Compound	Space group	Functional	ε_∞ (r2SCAN)
GeS2	C2/c	r²SCAN	5.03
KHgSbTe3	P21/c	r²SCAN	9.19
Al2CdGeP4	I-42m	r²SCAN	8.82
ordered CdTe0.75Se0.25	P-43m	r²SCAN	7.32
ordered Cd0.25Zn0.75Te	I-42m	r²SCAN	7.80
IrScS3	R-3	r²SCAN	12.76
AlCrP	I4mm	r²SCAN	27.16
ordered Ra2BaHf2.5Ti0.5O9	C2/m	r²SCAN	4.61
NaBC5	P-6m2	r²SCAN	11.17
TiSe2O6	Pa-3	r²SCAN	4.21
CuZn2GaS4	I-4	r²SCAN	6.25
In11YN12	Cm	r²SCAN	8.08
lithium metavanadate (LiVO3)	Cc	r²SCAN	2.83
LaNdO4	Cm	r²SCAN	4.08
ordered BeTe0.75Se0.25	P-43m	r²SCAN	6.60
Nb4CaLi2O8	P2/m	r²SCAN	8.27